We ran DFT (PBE) on BaTiO3 (Amm2) and found that its longest Ti–X distance (X = first-shell neighbor) is 2.252 Å.
We ran DFT-LDA on lead zirconium titanium oxide (Pb3ZrTi2O9) (#25) and found that its longest Ti–X distance (X = first-shell neighbor) is 1.997 Å.
We ran DFT (PBEsol) on BaSrTi2O6 (Pm) (-1.6% biaxial strain in the (100) plane) and found that its longest Ti–X distance (X = first-shell neighbor) is 2.205 Å and its lattice strain perpendicular to the (100) planes is 2.265 %.
We ran DFT (PBE) on hafnium zirconium titanium nitride (HfZr2TiN4) (#44) ((001) plane strained biaxially by +1.5%) and found that its longest Ti–X distance (X = first-shell neighbor) is 2.249 Å and its lattice strain perpendicular to the (001) planes is -0.789 %.
When hafnium titanium oxide (HfTi3O8) (#65) ((001) plane strained biaxially by -1%) is calculated with DFT (PBEsol), the longest Ti–X distance (X = first-shell neighbor) is 1.988 Å and the lattice strain perpendicular to the (001) planes is 0.672 %.
When the Ti-W-Cu compound Ti2W2Cu (#8) ([010] axis strained uniaxially by +2%) is calculated with DFT (PBEsol), the longest Ti–X distance (X = first-shell neighbor) is 3.299 Å and the average transverse strain is -0.846 %.
We ran PBE+D3(BJ) on Ti4S7Te (Pm) (-2% biaxial strain in the (001) plane) and found that its longest Ti–X distance (X = first-shell neighbor) is 2.438 Å and its lattice strain perpendicular to the (001) planes is 1.483 %.
We ran DFT (PBEsol) on HfTiN (Cmmm) (+3.6% uniaxial strain along [001]) and found that its longest Ti–X distance (X = first-shell neighbor) is 2.122 Å and its average transverse strain is -0.763 %.